Task: estimate the r²SCAN result for hexagonal Mn4ZnSiC2 [P-6m2, hexagonal].
Answer: minimum Mn–C interatomic distance 1.96 Å, minimum Mn–Si interatomic distance 2.52 Å and minimum Mn–Zn interatomic distance 2.69 Å

Q: What does r2SCAN+rVV10 give for monoclinic Rb2Nb3Cl9 [C2/m, monoclinic]?
A: The elastic constant C46 is -0.2 GPa.

Q: What does r2SCAN+rVV10 give for orthorhombic I2BrCl [Cmc2_1, orthorhombic]?
A: The effective mass of electrons is 1.20 m0.

Q: What does r²SCAN give for tetragonal ZrRhPdAl [I-4m2, tetragonal]?
A: The EFG tensor eigenvalue V_zz for Zr is 0.36 ×10²¹ V/m², the Zr quadrupolar asymmetry parameter η_Q is 0.00, the modulus of the zirconium nuclear quadrupole coupling e²Qq/h is 1.51 MHz, the highest nuclear quadrupole resonance frequency of zirconium is 0.454 MHz, the EFG tensor eigenvalue V_zz for Rh is -6.28 ×10²¹ V/m² and the Rh quadrupolar asymmetry parameter η_Q is 0.00.

Q: What does r²SCAN give for monoclinic BiGaAl2O6 [C2/c, monoclinic]?
A: The minimum Al–O interatomic distance is 1.80 Å, the minimum Ga–O interatomic distance is 1.81 Å and the minimum Bi–O interatomic distance is 2.37 Å.

Q: What does r2SCAN+rVV10 give for K8I3BrCl4 [R-3m]?
A: The conduction-band density-of-states effective mass is 0.40 m0, the N_C (300 K) is 6.5e+18 cm^-3, the gap to the next-higher conduction band is 0.94 eV, the m_h is 3.3 m0, the DOS effective mass m*_DOS (holes) is 6.3 m0 and the valence-band effective DOS at room temperature is 4e+20 cm^-3.

Q: What does r2SCAN+rVV10 give for monoclinic PdTi2Se6 [C2/m, monoclinic]?
A: The EFG tensor eigenvalue V_zz for Ti is 1.85 ×10²¹ V/m², the Ti quadrupolar asymmetry parameter η_Q is 0.87, the modulus of the titanium nuclear quadrupole coupling e²Qq/h is 11.1 MHz and the highest nuclear quadrupole resonance frequency of titanium is 2.18 MHz.

Task: estimate the r²SCAN result for Nb2IrZn [Pmmm].
Answer: atomic volume 16 Å³/atom